First-principles data

HSE06 ΔSCF on r2SCAN+rVV10 geometries run on amorphous HfO₂ surface at a coverage of 6.7 OH per nm², surface Hf atom (bonded to 6 O, and to Cl of the adsorbate; 3.1 Å below the adsorbate-free surface's top heavy atom) beside intact adsorbed Si2Cl6, adsorption density 0.84 nm⁻² (remark: its lab check passed, but had no case like this; one small patch, and a learned potential made the glass; its calibration, in a metal, may not carry over; at best metastable, as a reacted form is lower; less sure for a transition metal in a compound) finished: core-level Hf 4f7/2 binding energy (from the vacuum level of the adsorbate-free surface, calibrated to one measured line) = 21.08 eV
HSE06 on r2SCAN+rVV10 geometries run on a free-standing (101) film of 4 cation layers cut from polar orthorhombic (Pca21) ZrO2, polar axis c, bare (remark: not checked against measurements; it may have no barrier to the lower form; only metastable) finished: vacuum level at the polarization's positive face minus that at its negative face = -1.05 eV
r2SCAN+rVV10 run on SnS-type PbSnSeTe monolayer with Sn and Se on top and Pb and Te on the bottom, paraelectric reference structure, own optimized lattice constants (remark: not checked against measurements) finished: energy relative to the polar form = 83.54 meV per 4-atom cell
r2SCAN meta-GGA run on amorphous In-Ga-Zn oxide (In:Ga:Zn = 4:1:1), Zn atom (bonded to 4 O; 2.71 Å from the defect) at interstitial H (charge +1; as a hydroxyl; nearest metals In at 2.7 Å, Zn at 2.7 Å, Zn at 2.8 Å, In at 2.8 Å and In at 2.9 Å) (remark: such values missed their lab check; a learned potential made the glass) finished: quadrupole coupling C_Q of ⁶⁷Zn = -26.7 MHz, field-gradient asymmetry η = 0.40
rev-vdW-DF2 run on solid Al2(hmds)2(Me)2(NH2)2, hypothetical molecular crystal isostructural with its gallium counterpart, space group P21/c, 2 formula units per primitive cell (remark: this method missed its lab check on differences between like compounds; melting and decomposition are ignored; this method overstates metal-organics' vapor pressures, on average over tenfold; a very soft mode may overstate the entropy and pressure; this functional's sublimation energies depend on the pseudopotentials) finished: log10 of the vapor pressure in Pa (25 °C) = -7.1, log10 of the vapor pressure in Pa (125 °C) = -0.3, log10 of the vapor pressure in Pa (175 °C) = 1.9, log10 of the vapor pressure in Pa (225 °C) = 3.6, sublimation temperature at a vapor pressure of 1 Torr = 454 K
r2SCAN+rVV10 run on Ge(100)-(2×1), with one H on each dimer atom, etch step (*Ge)2(*GeH)GeH + Br(g) → (*Ge)2(*GeH)Ge• + HBr(g) (Br• taking H), 1.28 nm² cell (remark: its k-points omit Γ, so the gap may be too wide; the path is probably at a poor site) finished: highest occupied level of the slab (after the step, with any gaseous product gone, relative to vacuum) = -4.94 eV, lowest unoccupied level of the slab (after the step, with any gaseous product gone, relative to vacuum) = -4.18 eV
r2SCAN meta-GGA run on In-Zn-O in the amorphous phase (In:Zn at. ratio 1:5), Zn atom (bonded to 4 O; 3.61 Å from the defect) at interstitial H (charge -1; as a hydroxyl; nearest metals Zn at 2.5 Å, Zn at 2.6 Å, Zn at 2.6 Å, Zn at 2.7 Å and In at 2.7 Å) (remark: not checked against measurements; a learned potential made the glass; it may ionize in a larger cell; metals trap two of the electrons, and in HSE06 such forms are almost never as stable as charge +1; includes a lasting rearrangement of the glass; without the cell's charged background, about 0.2 eV higher per unit of positive charge; with the core hole its sign may differ) finished: initial-state Zn 1s binding-energy shift (relative to its element's mean in the defect-free film) = -0.19 eV, initial-state Zn 1s binding-energy shift (relative to the same atom without the defect) = 0.04 eV
DFT (PBEsol) run on Si(110) with adsorbed H covering the rest of the surface, band of the Si-C stretch of CH3 bonded to Si (mixed with the wag of SiH2 bonded to C and Ge; one mode per cell) at the reacting site after the step SiH3CH3(g) → SiH2CH3* + H* (at two bonded surface atoms (bare Ge and bare Ge)), cell covering 1.3 square nanometres (remark: not checked against measurements; the product may have lower forms; rough, from few k-points) finished: infrared intensity (per cell, summed over both in-plane directions) = 5.6 km/mol
HSE06 hybrid DFT run on 4H-carborundum [P6₃mc], O-Be pair (Oᵢ–Be_Si), ground-state configuration in each charge state (remark: its two charges lie on unlike sites or axes; a charge isn't stable at this strain; not checked against measurements) finished: transition level above the valence band top at -2% biaxial strain in the (001) plane (-1/-2) = 1.514 eV
HSE06 hybrid DFT run on wurtzite ZnO [P63mc], In on Zn's site next to a vacancy of O, in its lowest form at each charge (remark: the pair may not be bound; its two charges lie on unlike sites or axes; not checked against measurements) finished: transition level above valence band (+3/+1) = 0.81 eV, pressure coefficient of the transition level's height above the valence band (+3/+1) = -71 meV/GPa, pressure coefficient of the transition level's depth below the conduction band (+3/+1) = 87 meV/GPa
harmonic transition-state theory on rev-vdW-DF2 run on reaction Ti(CH3CH(CH2)O)* → Ti* + CH3CH(CH2)O* on Si/Ti-terminated C54-TiSi2(131) (axes a < b < c) (remark: this method missed its lab check on barriers) finished: log10 of the forward rate constant in s⁻¹ (200 °C) = 2.7, log10 of the forward rate constant in s⁻¹ (300 °C) = 4.3, log10 of the forward rate constant in s⁻¹ (400 °C) = 5.5, log10 of the backward rate constant in s⁻¹ (300 °C, per site at unit coverages) = 8.9
binary-encounter-Bethe (BEB) theory on G0W0 levels//ωB97X-D3(BJ) run on gaseous SiF3(Me-amd), name: (N,N'-dimethylacetamidinato)trifluorosilane (remark: this method missed its lab check) finished: peak total electron-impact ionization cross section = 20.0 Å²
r2SCAN meta-GGA run on rearranged form of bare β-Ga2O3(010), recoil ejection of O from the surface, kick 25° from the outward normal at a random open azimuth to the O atom, which has 2 O-Ga bonds to the surface and is outermost, 1.37 nm² cell at 0 K (remark: not checked against measurements) finished: frozen-atom removal energy (to take neutral O far away with every atom frozen) = 6.33 eV
harmonic transition-state theory on RPBE//rev-vdW-DF2 run on reaction Mo(PhEt)2* → Mo(PhEt)* + PhEt* on Mo(110) precovered with 9.1 CO per nm², 1.75 nm² cell, PhEt: ethylbenzene (remark: includes a transfer of charge that depends on the cell, and is probably overstated; the path may rise further; only an estimate, as no saddle converged; may be too fast, as any rise to the separated fragments isn't counted) finished: log10 of the forward rate constant in s⁻¹ (200 °C) = -28.0, log10 of the forward rate constant in s⁻¹ (300 °C) = -21.3, log10 of the forward rate constant in s⁻¹ (400 °C) = -16.5
DD-r2SCAN run on gallium(III) arsenide (GaAs), Zn-As pair (Zn_Ga–As_Ga), ground-state configuration in each charge state finished: lowest principal value of the elastic dipole (positive if it expands the crystal) (charge +1, Fermi level at the valence band top) = 1.7 eV, middle principal value of the elastic dipole (positive if it expands the crystal) (charge +1, Fermi level at the valence band top) = 1.8 eV, highest principal value of the elastic dipole (positive if it expands the crystal) (charge +1, Fermi level at the valence band top) = 1.8 eV
r2SCAN+rVV10 with HSE06 band edges run on ordered GeSe₀.₇₅S₀.₂₅ [P1̄], Si interstitial, alloy with an ordered atomic arrangement (remark: a charge may not be stable; a lower state may be missing; a further charge may be stable) finished: highest stable charge = 4 e